Within GGA-PBE, InGaAl2O6 (R3, rhombohedral) is found to have a G_VRH of 101.2 GPa, a VRH-averaged elastic modulus E of 258.1 GPa, an elastic tensor component C11 of 370.3 GPa and an elastic tensor component C12 of 150.9 GPa.
Within GGA-PBEsol, Ge substituting for Al (site 1 of 2) in GaAl2BSb4 (P3m1) (1 in 8) is found to have a ΔE_sub of 0.87 eV.
Within GGA-PBEsol, a neutral As-on-Ga antisite defect in GaAl2PAs2 (P3m1, trigonal) (24 atoms per supercell) is found to have an average outward displacement of the defect's nearest neighbors of 0.121 Å and a maximum atomic displacement in the host lattice of 0.143 Å.
Within GGA-PBE, Mg substituting for Na in NaZnH3 (Pm-3m) (1 in 8) is found to have an average DOS within approximately ±0.4 eV of the Fermi level of 0.038 states/eV per atom.